Calculated properties

compound; space group; case; theory; remark; result
zinc-blende ZnS; F-43m; Pb substituting for Zn, 1 in 16; HSE06; doubtful: it includes the strain energy of another functional's geometry; substitution energy 2.11 eV
Fe9Ge; C2/m; (010) surface, 7.9 Å film; HSE06; -; magnetic moment 2.59 μB/atom
Hf3 N8 Si3; C2; neutral Va_N defect (site 4 of 4), 28-atom simulation cell; r2SCAN; doubtful: the result may have an error that comes from the set-up or the analysis; mean outward shift of the defect site's first shell of neighbours -0.098 Å
Ir4 Mg3 Zr1; P4/mmm; neutral Va_Zr defect, 32-atom simulation cell; r2SCAN; -; "mean outward shift of the defect site's first shell of neighbours -0.084 Å; largest shift of a host atom 0.084 Å"
tetragonal tungsten monoboride (100) surface; -; 6.2 Å thick; r2SCAN; -; work function 4.56 eV
Al1 Ga1 Se3; -; sheet; r2SCAN; -; ionization potential 6.53 eV
Cs1 P2 Rb1 Zn2 (11-20) surface; P-3m1; 6.1 Å thick; r2SCAN+D3(BJ)-ATM; -; surface energy 0.54 J/m2
Pb5 Se2 Te3; I4/mmm; -; revTPSS; -; computed band gap 0.54 eV